| Formula | System | Functional | Remark | Sample-to-sample standard deviation of the lowest-energy-site formation energy, charge state +1 [eV] | Inter-sample SD of ΔEf at the energetically preferred site in the -1 charge state (only the hydride included in the -1 state) [eV] |
|---|---|---|---|---|---|
| a-InGaZnO₄ with interstitial H | Fermi level at the conduction band minimum, against ½H2 | HSE06 hybrid DFT | a learned potential made the glass; not checked against measurements | 0.14 | 0.14 |